DFT results

Calculations on the CdAs₂(001) surface (P2₁/c) (film 8.2 angstroms in thickness) with DFT-HSE06 (remark: doubtful: the cells may differ in a second way, such as a distortion that only some of them made, so their differences needn't come from the stated change) yield an E_vac − E_CBM of 3.82 eV. Calculations on the (001) surface of ScNiAl2 (Cmcm) (13.3 Å film) with r²SCAN+rVV10 yield a D(E) averaged from about 0.2 eV below to about 0.2 eV above E_F of 0.470 states/eV per atom.